DFT results

DFT (r2SCAN) run on AlN (aluminum nitride) (P6₃mc, no. 186), decohesion at a (10-10) layer of beryllium atoms substituting for aluminum, B4 structure, planar density of beryllium atoms 1.62/nm², equivalent to 1 in 4 primitive cells of the plane, zero net cell charge, atomic layers 1.79 Å apart at the cleavage plane, each half ending in Al and N (remark: not checked against measurements; may depend on the slab's thickness) finished: segregation energy per Be atom from the bulk to the relaxed fracture surface (negative for an embrittler) = -2.01 eV, relative change in relaxed cleavage energy compared with the pristine crystal = -10.8 %, relaxed work of separation W_sep (both surfaces combined) = 4.32 J m-2